adsorbate-free β-Si3N4(10-10), etch step SF6(g) → F (on 1 Si) + SF5 (near the surface, with no covalent bond to it), with the surface's N-Si and N-Si parted (SF6 breaking its S-F bond), computational cell spanning 1.32 nm² in the surface plane by HSE06-D3(BJ)//r²SCAN+rVV10 (remark: not checked against measurements) => E_ads of the reactant (negative if bound) -0.32 eV, E(product) − E(separated reactants) -2.17 eV
H-Ge(111) surface with each top Ge atom singly terminated, etch step Br2(g) → Br (on a further Ge) + Br (on the site's own Ge), with the surface's Ge-Ge and Ge-Ge (the named bond) parted, and Ge-H formed (the first reaction of Br2 near the Ge-Ge back bond of (*Ge)3GeH), computational cell spanning 1.25 nm² in the surface plane by r²SCAN+rVV10 (remark: not checked against measurements) => E_ads of the reactant (negative if bound) -0.41 eV, E(product) − E(separated reactants) -0.51 eV